Q: What does DFT-r2SCAN give for an O atom (bonded to 3 Ga and 1 Zn; to 2 Ga and 2 Zn without the defect; 3.82 Å from the defect) at an O vacancy (charge 0; the missing O was bonded to 2 Ga and 2 Zn; nearest metals Zn at 2.1 Å, Ga at 2.2 Å, Ga at 2.2 Å, Zn at 2.3 Å and Ga at 3.5 Å) in amorphous Ga-Zn oxide (Ga:Zn = 2:1) (remark: such values missed their lab check; a learned potential made the glass)?
A: The C_Q (e²qQ/h) of ¹⁷O is -2.50 MHz and the asymmetry parameter η of the electric field gradient tensor is 0.64.

Task: estimate the ωB97X-D3(BJ) result for gaseous ScCl2(NHtBu)⁻ (doublet, anion of: (tert-butylamido)dichloroscandium).
Answer: Hirshfeld charge on Sc 0.20 e, Hirshfeld charge on each Cl atom -0.41 e, net Hirshfeld charge of the tert-butylamide ligand -0.38 e, spin population (Hirshfeld) of the scandium atom 0.92, Hirshfeld spin population per Cl atom 0.02 and tert-butylamido ligand spin population (Hirshfeld) 0.04

Q: What does ωB97M-V/SMD//B3LYP-D4 give for the aqueous cleavage of the Zn-O bond of Zn(OH)(H2O)2-OIn(OH)2(H2O) (a cluster model of an oxide of In, Ga, Zn or Sn, such as IGZO or ITO) by H2O2 (keeping its O-O bond) (3 further explicit waters, etchant at 1 mol/L, a path on which the metal first binds the new group) (remark: this method missed its lab check; includes the metal's uptake of water; the metal may hold too few waters; forms with a further bridge, which can be much lower, were left out)?
A: The electronic energy of transition state 1 (zinc–oxygen bond formation) referenced to the infinitely separated reactants is -67.7 kJ/mol, the electronic energy of intermediate I1 (bond retained, non-aqua ligand newly attached to the metal) measured from the separated-reactant limit is -71.5 kJ/mol, the TS2 electronic energy (H transfer, vs. free reactants) is -70.5 kJ/mol, the electronic energy, with respect to the isolated reactants, of the second intermediate with the bond unbroken and a new group other than H2O bound to the metal centre is -78.5 kJ/mol and the ΔE(TS3, Zn–O cleavage) relative to isolated reactants is -43.9 kJ/mol.

Q: What does transition-state theory with Eckart tunneling on PW6B95-D3(BJ)//ωB97X-D3(BJ) give for SiCl₄ + CH₃C(O)OH → SiCl₃OC(CH₃)(O) + HCl (gas-phase protonolysis) (remark: the same calculation in ωB97M-V missed its lab check on rates; part of the path wasn't followed, so the barrier may be higher)?
A: The log10(k∞/cm³ molecule⁻¹ s⁻¹) at 100 °C is -23.5, the log10(k∞/cm³ molecule⁻¹ s⁻¹) at 200 °C is -21.7, the log10(k∞/cm³ molecule⁻¹ s⁻¹) at 300 °C is -20.5 and the log10(k∞/cm³ molecule⁻¹ s⁻¹) at 400 °C is -19.6.

Task: estimate the DFT-PBEsol result for BaTiO₃ (perovskite, 8 f.u.) with In-for-Ti substitution (×2) and O vacancy (×1) (lowest arrangement found, stress-free, space group P1, pseudocubic axes a ≤ b ≤ c) (remark: the same calculation in PBEsol on the r2SCAN+rVV10 structure missed its lab check).
Answer: high-frequency dielectric constant along a 5.34, optical dielectric constant along the b axis 5.35 and optical dielectric constant along the c axis 5.18

Q: What does G0W0@ωB97X-D3(BJ)//ωB97X-D3(BJ) give for gaseous ZnEt(NEt2) (name: (diethylamido)(ethyl)zinc)?
A: The binding energy of occupied level 1, counted from the highest, with levels of like energy grouped is 7.6 eV.

Task: estimate the PBEsol ΔSCF on r2SCAN+rVV10 geometries result for a C atom (in C3H8N; bonded to 2 H, N and C) of reacted Zr(NEtMe)4 (split into C9H24N3Zr (on Mo and O) and C3H8N (on Mo)) on O(2×1)/Mo(110) with threefold-hollow adsorption at θ_O = 0.5 (coverage 0.55 per nm²) (remark: its lab check passed, but had no case like this; other products may be lower).
Answer: C 1s core-level binding energy relative to EF (calibrated against one experimental peak) 285.18 eV

Q: What does rev-vdW-DF2 give for the H₂O₂ adsorption complex on clean Al(111) (coverage 0.91 per nm², reacted: split into OH2 (on Al) and O (on Al), 1 O-O and 1 O-H bonds opened and 1 O-H bond formed) (remark: the same calculation in r2SCAN+rVV10 missed its lab check)?
A: The ΔE_ads, reactive, from the gas phase (exothermic < 0) is -6.03 eV.

Task: estimate the r2SCAN on HSE06 geometries result for Mn substituting for Si (MnSi) in zinc-blende SiGe (F-43m) (an ordered alloy, charge -2, spin 5/2, about Td symmetry, nucleus: Si with 4 Ge at 2.37 to 2.41 Å, 3.94 Å from the atom with the most spin, mean of 12 alike) (remark: a mean over unlike nuclei or directions).
Answer: local spin population from Voronoi analysis 0.018 electrons

Task: estimate the DFT-PBEsol result for Ruddlesden-Popper Ca5Hf4O13 (stress-free, space group Cmc21, the ideal Ruddlesden-Popper cell's axes a ≤ b) (remark: the same calculation in PBEsol on the r2SCAN+rVV10 structure missed its lab check).
Answer: high-frequency dielectric constant along a 4.33, optical dielectric constant along the b axis 4.33 and optical dielectric constant along the c axis 4.25

Q: What does DD-r2SCAN + one-dimensional multiphonon theory with HSE06 coupling give for the complex formed by O substituting for N and H at an interstitial site (O_N–Hᵢ) in gallium nitride (net spin 1 μB at charge +1 and 0 μB at charge 0, in a metastable form at charge +1) (remark: one charge is never the lowest (negative U); the pair isn't bound at some charges; other routes probably dominate; such values missed their lab check badly, and real capture can be far faster)?
A: The electron capture cross section by direct multiphonon emission at 300 K for the defect in charge state +1 is 2.1e-15 cm².

Q: What does r2SCAN + Landauer transport give for the Σ7(321)[-111] symmetric tilt GB of CsCl-type RuAl with P replacing Ru (3.0 solute atoms per nm²) (remark: this method missed its lab check on pure metals' clean boundaries; the solute changed the boundary's structure; may not be converged)?
A: The added area-specific resistance vs. the undoped boundary is 0.5 fΩ m², the areal resistance is 1.62 fΩ m², the mean electron reflection probability is 68.9 % and the Landauer conductance per unit area is 0.4253 ×10¹⁵ S/m².

Q: What does LAK on r2SCAN geometries give for an O atom (bonded to 2 In and 1 Ga; 3.75 Å from the defect) at an O vacancy (charge 0; the missing O was bonded to 2 In and 2 Zn; nearest metals Zn at 1.6 Å, Zn at 1.8 Å, In at 1.8 Å, In at 2.5 Å and Zn at 3.7 Å) in amorphous In-Ga-Zn-O (In:Ga:Zn = 3:1:1) (remark: such values missed their lab check; a learned potential made the glass)?
A: The C_Q (e²qQ/h) of ¹⁷O is 4.32 MHz.

Task: estimate the RPBE-D3(0) on r2SCAN+rVV10 geometries result for one H atom on free-standing monolayer 1H-MoS2 with O in place of one S of the upper face (remark: barely checked against measurements).
Answer: atomic binding energy at the strongest binding site (free-atom reference, exothermic positive) 1.14 eV, deepest-site energy with respect to half a H₂ molecule 1.14 eV and energy of the most stable site referenced to the pristine-sheet adatom -0.46 eV

Task: estimate the DFT-HSE06 result for Ag at an interstitial site (Agᵢ) in sellaite (magnesium fluoride) (remark: a lower state may be missing; less sure for a partly filled d or f shell; the host's gap may be too narrow; the guest may have taken a host atom's site; this method missed its lab check).
Answer: transition level ε(2+/+) measured from the VBM 2.17 eV, transition level ε(2+/+) measured down from the CBM 7.29 eV, transition level ε(+/-) measured from the VBM 7.39 eV and transition level ε(+/-) measured down from the CBM 2.08 eV

Q: What does DFT-HSE06 give for Cl on P's site in zinc-blende BP (F-43m) (remark: unreliable, as a larger cell changes the relaxation energy greatly)?
A: The relaxation energy for electron capture in charge state +2 is 0.21 eV.

Task: estimate the rev-vdW-DF2 on r2SCAN+rVV10 geometries result for a single Ar atom with free-standing graphene containing one Stone-Wales defect (remark: r2SCAN+rVV10 missed its lab check on the few such cases measured; bonds of the sheet break open; partly strain, at r2SCAN+rVV10's lattice constant).
Answer: ETS − E_sheet − E_gas for permeation 13.65 eV and energy difference between the permeation transition state and the physisorbed state 13.75 eV

Task: estimate the r2SCAN ΔSCF on HSE06 geometries result for a Hf atom (bonded to 6 O at 1.96 to 2.26 Å; 3.0 Å from the defect's centre; 3.0 Å into the amorphous HfO2 from the interface) at an O vacancy with added 2 H (charge +4; 1.8 Å into the amorphous HfO2 from the interface) in a stack of amorphous HfO2 on amorphous InGaZn4O7 (remark: atoms' shifts narrowly missed their lab check; one small model of the interface; includes a wider rearrangement of the stack; the passivant doesn't stay bonded at the defect; the frozen core made Hf's shifts 21% too large in test molecules).
Answer: Hf 4f chemical shift from the average binding energy in the bulk-like region of the amorphous HfO₂ in the absence of the defect 0.74 eV

Task: estimate the transition-state theory on RPBE with r2SCAN+rVV10's prefactor result for the isolated W adatom on Ag(111) at an A step (square microfacet) (remark: the same calculation in r2SCAN+rVV10 missed its lab check on barriers; the adatom is metastable, as it's lower once it enters or rearranges the surface).
Answer: step-down hop rate per path at 25 °C 39000 s⁻¹, step-down hop rate per path at 100 °C 1.3e+06 s⁻¹, step-down hop rate per path at 250 °C 6.6e+07 s⁻¹ and step-down hop rate per path at 400 °C 6e+08 s⁻¹

Task: estimate the rev-vdW-DF2 result for the reaction CH3OH* → CH2OH* + H* on Ir(211) precovered with 9.1 CO per nm² (1.09 nm² cell) (remark: not checked against measurements; the layer rearranges into a higher form than its reference, and a lower one may exist).
Answer: surface reaction energy ΔE, each adsorbate in its own cell 0.29 eV

Task: estimate the G0W0@ωB97X-D3(BJ)//ωB97X-D3(BJ) result for gaseous InCl2(NMe3) (name: dichloro(trimethylamine)indium) (remark: not checked against measurements).
Answer: binding energy of occupied level 19, counted from the highest, with levels of like energy grouped 24.1 eV, binding energy of occupied level 20, counted from the highest, with levels of like energy grouped 24.6 eV, binding energy of occupied level 21, counted from the highest, with levels of like energy grouped 24.6 eV, binding energy of occupied level 22, counted from the highest, with levels of like energy grouped 24.6 eV, binding energy of occupied level 23, counted from the highest, with levels of like energy grouped 24.7 eV and binding energy of occupied level 24, counted from the highest, with levels of like energy grouped 24.7 eV

Task: estimate the HSE06 on r2SCAN geometries result for an O atom (bonded to 1 In and 3 Ga at 1.88 to 2.55 Å) in amorphous In-Ga-Zn-O (In:Ga:Zn = 2:3:1) (defect-free, quenched sample 3) (remark: such values missed their lab check; a learned potential made the glass).
Answer: C_Q (e²qQ/h) of ¹⁷O 4.74 MHz

Task: estimate the optB88-vdW//rev-vdW-DF2 result for the Si₂H₆* → 2 SiH₃* reaction on silicon-terminated tetragonal WSi₂(112) precovered with 8.0 chlorine atoms per nm² (1.24 nm² cell) (remark: the same calculation in rev-vdW-DF2 missed its lab check on clean surfaces' barriers; the layer has a lower arrangement that the search missed; the surface itself rearranges; may include a further rebuilding of the surface; no saddle, and the path may rise further).
Answer: peak energy of the proposed reaction pathway with respect to the gaseous reactant 2.52 eV

Task: estimate the DFT-HSE06 result for Cu substituting for Al (CuAl) in corundum (alumina) (net spin 1 μB at charge +1 and 2 μB at charge 0) (remark: such energies were too low in their lab check).
Answer: Eem^vert (e⁻ capture, initial q = +1) 6.84 eV and vertical absorption energy for exciting a valence band electron to the defect at charge +1 1.28 eV